Formula	Symmetry	Case	Theory	Remark	Result
polar orthorhombic HfO2	Pca21	vacancy–Mg complex (V_O–Mg_Hf), in its lowest form at each charge	HSE06	the supercell may bias an open shell's anisotropy; not checked against measurements	algebraically smallest eigenvalue of Pij, the elastic dipole tensor, in the -1 charge state with EF at the valence-band edge (positive if the crystal expands) -3.5 eV; elastic dipole P_mid (intermediate eigenvalue, positive for outward expansion of the crystal), charge -1, EF = VBM 1.6 eV; maximum eigenvalue of the elastic dipole tensor Pij for q = -1 and EF = E_VBM (positive = expansive) 4.0 eV
4H-SiC	P63mc	W on Si's site, in its lowest form at each charge	HSE06	not checked against measurements	algebraically smallest eigenvalue of Pij, the elastic dipole tensor, in the +1 charge state with EF at the valence-band edge (positive if the crystal expands) 2.8 eV; elastic dipole P_mid (intermediate eigenvalue, positive for outward expansion of the crystal), charge +1, EF = VBM 10.9 eV; maximum eigenvalue of the elastic dipole tensor Pij for q = +1 and EF = E_VBM (positive = expansive) 14.1 eV
monoclinic ZrO2	P21/c	substitutional Ni on the Zr site, in its lowest form at each charge	r²SCAN	the supercell may bias an open shell's anisotropy; not checked against measurements	algebraically smallest eigenvalue of Pij, the elastic dipole tensor, in the -2 charge state with EF at the valence-band edge (positive if the crystal expands) -5.0 eV; elastic dipole P_mid (intermediate eigenvalue, positive for outward expansion of the crystal), charge -2, EF = VBM -0.4 eV; maximum eigenvalue of the elastic dipole tensor Pij for q = -2 and EF = E_VBM (positive = expansive) 6.9 eV
Si	-	Ga–Al complex (Ga_Si–Al_Si), in its lowest form at each charge	r²SCAN	-	algebraically smallest eigenvalue of Pij, the elastic dipole tensor, in the -1 charge state with EF at the valence-band edge (positive if the crystal expands) 0.3 eV; elastic dipole P_mid (intermediate eigenvalue, positive for outward expansion of the crystal), charge -1, EF = VBM 7.5 eV; maximum eigenvalue of the elastic dipole tensor Pij for q = -1 and EF = E_VBM (positive = expansive) 7.5 eV